the gas-phase dissociation SnMe3(NHtBu) → SnMe2(NHtBu) + CH3 | ωB97M-V//ωB97X-D3(BJ) (remark: not checked against measurements) | BDE at 0 K: 2.88 eV
the gas-phase dissociation phenol → OPh + H | CCSD(T)//ωB97X-D3(BJ) (remark: not checked against measurements) | BDE at 0 K: 3.73 eV
gas-phase dissociation MoCp2(NH2) → MoCp(NH2) + Cp | B2GP-PLYP-D3(BJ)//ωB97X-D3(BJ) (remark: not checked against measurements) | BDE at 0 K: 3.74 eV
the gas-phase dissociation ZrCl4(C2H4) → ZrCl3(C2H4) + Cl | ωB97M-V//ωB97X-D3(BJ) (remark: not checked against measurements) | BDE at 0 K: 4.03 eV
reaction NiClBr(g) → NiBr(g) + Cl(g) | CCSD(T)//ωB97X-D3(BJ) (remark: not checked against measurements) | BDE at 0 K: 3.76 eV
dissociation of gaseous ReI into Re and I atoms | ωB97M-V//ωB97X-D3(BJ) (remark: not checked against measurements; includes a large, rough spin-orbit shift; a ground state's spin is unsure) | BDE at 0 K: 1.70 eV
reaction WF2Cl2(g) → WF2Cl(g) + Cl(g) | ωB97M-V//ωB97X-D3(BJ) (remark: not checked against measurements) | BDE at 0 K: 3.74 eV
the gas-phase dissociation YI2(OH) → YI(OH) + I | B2GP-PLYP-D3(BJ)//ωB97X-D3(BJ) (remark: not checked against measurements) | BDE at 0 K: 3.91 eV
gas-phase dissociation Ti(OEt)2 → Ti(OEt) + OEt | PBE0-D3(BJ)//ωB97X-D3(BJ) (remark: not checked against measurements; a ground state's spin is unsure; a structure keeps a stray imaginary mode) | BDE at 0 K: 4.74 eV
gas-phase dissociation Co(acac)2 → Co(acac) + acac, acac: acetylacetonato | PBE0-D3(BJ)//ωB97X-D3(BJ) (remark: not checked against measurements) | BDE at 0 K: 4.60 eV
reaction GaF2(OH)(g) → GaF(OH)(g) + F(g) | PBE0-D3(BJ)//ωB97X-D3(BJ) (remark: not checked against measurements) | BDE at 0 K: 5.05 eV
gas-phase dissociation PdCpF → PdCp + F | ωB97M-V//ωB97X-D3(BJ) (remark: not checked against measurements; a ground state's spin is unsure; a structure keeps a stray imaginary mode) | BDE at 0 K: 3.58 eV
gas-phase dissociation Se(vinyl)2 → Se(vinyl) + C2H3 | CCSD(T)//ωB97X-D3(BJ) (remark: not checked against measurements) | BDE at 0 K: 3.03 eV
gas-phase dissociation C7F8 → C7F7 (SMILES F[C](F)c1c(F)c(F)c(F)c(F)c1F) + F, parent molecule: octafluorotoluene | B2GP-PLYP-D3(BJ)//ωB97X-D3(BJ) (remark: not checked against measurements; spin-contaminated) | BDE at 0 K: 5.12 eV
gas-phase dissociation SnCl3(OtBu) → SnCl3 + OtBu | B2GP-PLYP-D3(BJ)//ωB97X-D3(BJ) (remark: not checked against measurements) | BDE at 0 K: 3.27 eV
As(OH)3 → As(OH)2 + OH (gas phase) | ωB97M-V//ωB97X-D3(BJ) (remark: not checked against measurements) | BDE at 0 K: 3.89 eV